Simulation summary

calcium bismuth oxide (CaBiO3) (#146), electrons in the conduction band / r²SCAN + SOC (remark: The undoped crystal's own electrons and holes change the coefficient by 10 μV/K or more up to 10¹⁸ per cm³ at 900 K, and the second set's often at heavier doping and lower temperature too. Those values hang on the gap, and on giving electrons and holes the same relaxation time. r2SCAN usually makes a gap too narrow. HSE06 gives these bands a gap of 1.66 eV) / thermoelectric power (TEP) at room temperature with doping of 1e+18 per cubic centimetre -546 uV/K / thermoelectric power (TEP) at room temperature with doping of 1e+19 per cubic centimetre -349 uV/K / thermoelectric power (TEP) at room temperature with doping of 1e+20 per cubic centimetre -165 uV/K / thermoelectric power (TEP) at room temperature with doping of 1e+21 per cubic centimetre -48 uV/K
titanium tin oxide (TiSnO4) (#65), electrons in the conduction band / r²SCAN + SOC / thermoelectric power (TEP) at room temperature with doping of 1e+18 per cubic centimetre -455 uV/K / thermoelectric power (TEP) at room temperature with doping of 1e+19 per cubic centimetre -262 uV/K / thermoelectric power (TEP) at room temperature with doping of 1e+20 per cubic centimetre -100 uV/K / thermoelectric power (TEP) at room temperature with doping of 1e+21 per cubic centimetre -29 uV/K
Cu2CdSnSe2S2 (#5), electrons in the conduction band / r²SCAN + SOC (remark: The undoped crystal's own electrons and holes change the coefficient by 10 μV/K or more up to 10¹⁸ per cm³ at 600 K and up to 10¹⁹ at 900 K, and the second set's often at heavier doping and lower temperature too. Those values hang on the gap, and on giving electrons and holes the same relaxation time. r2SCAN usually makes a gap too narrow. HSE06 gives these bands a gap of 0.83 eV) / thermoelectric power (TEP) at room temperature with doping of 1e+18 per cubic centimetre -132 uV/K / thermoelectric power (TEP) at room temperature with doping of 1e+19 per cubic centimetre -57 uV/K
PO2F (#19), electrons in the conduction band / r²SCAN + SOC / thermoelectric power (TEP) at room temperature with doping of 1e+18 per cubic centimetre -425 uV/K / thermoelectric power (TEP) at room temperature with doping of 1e+19 per cubic centimetre -233 uV/K / thermoelectric power (TEP) at room temperature with doping of 1e+20 per cubic centimetre -79 uV/K
thulium palladium arsenide (TmPdAs) (#62), mobile holes (h⁺) / r²SCAN + SOC (remark: The undoped crystal's own electrons and holes change the coefficient by 10 μV/K or more up to 10¹⁹ per cm³ at 300 K, up to 10²⁰ at 600 K and up to 10²⁰ at 900 K, and the second set's often at heavier doping and lower temperature too. Those values, of which some even have their sign reversed, hang on the gap, and on giving electrons and holes the same relaxation time. r2SCAN usually makes a gap too narrow. In the DFT code and without spin-orbit coupling, HSE06 gives these bands no gap) / thermoelectric power (TEP) at room temperature with doping of 1e+18 per cubic centimetre 13 uV/K / thermoelectric power (TEP) at room temperature with doping of 1e+19 per cubic centimetre 95 uV/K / thermoelectric power (TEP) at room temperature with doping of 1e+20 per cubic centimetre 51 uV/K
lithium niobium tungsten oxide (LiNbWO6) (#113), mobile holes (h⁺) / HSE06 + SOC / thermoelectric power (TEP) at room temperature with doping of 1e+18 per cubic centimetre 612 uV/K / thermoelectric power (TEP) at room temperature with doping of 1e+19 per cubic centimetre 415 uV/K / thermoelectric power (TEP) at room temperature with doping of 1e+20 per cubic centimetre 223 uV/K / thermoelectric power (TEP) at room temperature with doping of 1e+21 per cubic centimetre 65 uV/K
Lu(SeO3)F (#11), electrons in the conduction band / r²SCAN + SOC / thermoelectric power (TEP) at room temperature with doping of 1e+18 per cubic centimetre -572 uV/K / thermoelectric power (TEP) at room temperature with doping of 1e+19 per cubic centimetre -375 uV/K / thermoelectric power (TEP) at room temperature with doping of 1e+20 per cubic centimetre -187 uV/K / thermoelectric power (TEP) at room temperature with doping of 1e+21 per cubic centimetre -55 uV/K
Ru-Ga compound RuGa3 (#136), mobile holes (h⁺) / r²SCAN + SOC (remark: The undoped crystal's own electrons and holes change the coefficient by 10 μV/K or more up to 10¹⁸ per cm³ at 600 K and up to 10¹⁹ at 900 K, and the second set's often at heavier doping and lower temperature too. Those values hang on the gap, and on giving electrons and holes the same relaxation time. HSE06 gives these bands a gap of 0.80 eV) / thermoelectric power (TEP) at room temperature with doping of 1e+18 per cubic centimetre 479 uV/K / thermoelectric power (TEP) at room temperature with doping of 1e+19 per cubic centimetre 285 uV/K / thermoelectric power (TEP) at room temperature with doping of 1e+20 per cubic centimetre 118 uV/K / thermoelectric power (TEP) at room temperature with doping of 1e+21 per cubic centimetre 47 uV/K
ordered Mg0.2Cd0.8S (#82), electrons in the conduction band / r²SCAN + SOC / thermoelectric power (TEP) at room temperature with doping of 1e+18 per cubic centimetre -287 uV/K / thermoelectric power (TEP) at room temperature with doping of 1e+19 per cubic centimetre -116 uV/K / thermoelectric power (TEP) at room temperature with doping of 1e+20 per cubic centimetre -31 uV/K
potassium copper telluride (KCu3Te2) (#12), electrons in the conduction band / HSE06 + SOC / thermoelectric power (TEP) at room temperature with doping of 1e+18 per cubic centimetre -290 uV/K / thermoelectric power (TEP) at room temperature with doping of 1e+19 per cubic centimetre -146 uV/K / thermoelectric power (TEP) at room temperature with doping of 1e+20 per cubic centimetre -112 uV/K / thermoelectric power (TEP) at room temperature with doping of 1e+21 per cubic centimetre -27 uV/K
copper zinc tin sulfide (Cu2ZnSnS4) (#112), electrons in the conduction band / HSE06 + SOC / thermoelectric power (TEP) at room temperature with doping of 1e+18 per cubic centimetre -276 uV/K / thermoelectric power (TEP) at room temperature with doping of 1e+19 per cubic centimetre -110 uV/K / thermoelectric power (TEP) at room temperature with doping of 1e+20 per cubic centimetre -33 uV/K
rubidium zinc iodide (Rb2ZnI4) (#11), mobile holes (h⁺) / HSE06 + SOC / thermoelectric power (TEP) at room temperature with doping of 1e+18 per cubic centimetre 525 uV/K / thermoelectric power (TEP) at room temperature with doping of 1e+19 per cubic centimetre 329 uV/K / thermoelectric power (TEP) at room temperature with doping of 1e+20 per cubic centimetre 155 uV/K / thermoelectric power (TEP) at room temperature with doping of 1e+21 per cubic centimetre 58 uV/K
silver zinc tin telluride (Ag2ZnSnTe4) (#82), mobile holes (h⁺) / HSE06 + SOC / thermoelectric power (TEP) at room temperature with doping of 1e+18 per cubic centimetre 404 uV/K / thermoelectric power (TEP) at room temperature with doping of 1e+19 per cubic centimetre 227 uV/K / thermoelectric power (TEP) at room temperature with doping of 1e+20 per cubic centimetre 92 uV/K / thermoelectric power (TEP) at room temperature with doping of 1e+21 per cubic centimetre 28 uV/K
niobium selenide (Nb2Se9) (#2), mobile holes (h⁺) / r²SCAN + SOC (remark: The undoped crystal's own electrons and holes change the coefficient by 10 μV/K or more up to 10¹⁸ per cm³ at 600 K and up to 10¹⁹ at 900 K, and the second set's often at heavier doping and lower temperature too. Those values, of which some even have their sign reversed, hang on the gap, and on giving electrons and holes the same relaxation time. r2SCAN usually makes a gap too narrow. HSE06 gives these bands a gap of 1.48 eV) / thermoelectric power (TEP) at room temperature with doping of 1e+18 per cubic centimetre 675 uV/K / thermoelectric power (TEP) at room temperature with doping of 1e+19 per cubic centimetre 477 uV/K / thermoelectric power (TEP) at room temperature with doping of 1e+20 per cubic centimetre 282 uV/K / thermoelectric power (TEP) at room temperature with doping of 1e+21 per cubic centimetre 106 uV/K
Zn2ScSbO6 (#146), electrons in the conduction band / r²SCAN + SOC / thermoelectric power (TEP) at room temperature with doping of 1e+18 per cubic centimetre -357 uV/K / thermoelectric power (TEP) at room temperature with doping of 1e+19 per cubic centimetre -171 uV/K / thermoelectric power (TEP) at room temperature with doping of 1e+20 per cubic centimetre -49 uV/K
TeSe2 (P21), electrons / HSE06 + SOC / thermoelectric power (TEP) at room temperature with doping of 1e+18 per cubic centimetre -495 uV/K / thermoelectric power (TEP) at room temperature with doping of 1e+19 per cubic centimetre -304 uV/K / thermoelectric power (TEP) at room temperature with doping of 1e+20 per cubic centimetre -144 uV/K / thermoelectric power (TEP) at room temperature with doping of 1e+21 per cubic centimetre -47 uV/K